DFT results

Task: estimate the r²SCAN result for NH4GdP4O12 (space group C2/c).
Answer: magnetisation 0.34 T

Q: What does r²SCAN give for BiPdF6 (space group Fm-3m)?
A: The magnetisation is 0.076 T and the spin polarisation at Fermi level is 100 %.

Q: What does r2SCAN+U give for CdMoF6 (space group R-3)?
A: The magnetisation is 0.20 T.

Task: estimate the r²SCAN result for K5Li2EuF10 (space group Pnma).
Answer: magnetisation 0.26 T